DFT results

Compound & Space group & Case & Functional & Result \\
\hline
LiPrGe2 & Pnma & (100) surface, ending in Li over Pr & r2SCAN & work function 3.03 eV \\
orthorhombic TaCsB2O6 & Pmn21, No. 31 & H(i) defect & HSE06 & transition level above valence band (+1/-1) 3.95 eV; transition level below conduction band (+1/-1) 0.99 eV \\
monoclinic Al2Sr3P4(110) & C2/c, No. 15 & top layer Sr, then P & r2SCAN & surface energy 0.82 J/m² \\
TiSnO4 & Cm & Sn vacancy, site 2a at 0.68 0 0.65, in the growth that favours it most & r²SCAN with HSE06 band edges & formation energy with Fermi level in mid gap 4.34 eV \\